* Ca3PI3 [No. 214]: DFT-r2SCAN shear modulus 17 GPa, Young's modulus 42 GPa
* GaCu2Ca2(001) surface [No. 71]: DFT-r2SCAN work function 2.13 eV
* RbGaTe2 [I-42d]: r²SCAN+rVV10 mean surface energy of the equilibrium shape 0.34 J/m², share of the equilibrium shape on its main form of face 31 %, flatness of the equilibrium shape 1, elongation of the equilibrium shape 1.09, sphericity of the equilibrium shape 0.95, formation energy of a 5 nm particle -0.705 eV per atom
* Nb11RuBi4O36 [No. 2]: DFT-r2SCAN volume 12.8 Å³ per atom
* AgTa2Re2O12 [C2]: DFT-r2SCAN calculated band gap 0.00 eV
* Tl7Pd17(001) surface [No. 123]: DFT-r2SCAN (remark: on the Pd side of (001), next to Pd) barrier to splitting gaseous H2O in r2SCAN 0.37 eV, barrier to splitting adsorbed H2O in r2SCAN 0.77 eV, transition-state energy for splitting H2O in r2SCAN 0.37 eV, energy of H2O's fragments side by side in r2SCAN -0.11 eV
* Ga16Y7Sb [No. 191]: DFT-r2SCAN volume 21.0 Å³ per atom
* rubidium tetrabromozincate(001) surface [No. 11]: DFT-r2SCAN surface energy 0.13 J/m²